First-principles data

MgNi4O8 in R3m / r2SCAN+U / largest atomic moment 1.67 μB / magnetisation 0.00 T / lead of parallel spins over the best other order -6 meV per magnetic atom
B₂MnMo in Amm2, no. 38 / r2SCAN / largest atomic moment 2.66 μB / magnetisation 0.00 T / size of the spin polarisation at Fermi level 0.00 % / lead of parallel spins over the best other order -45 meV per magnetic atom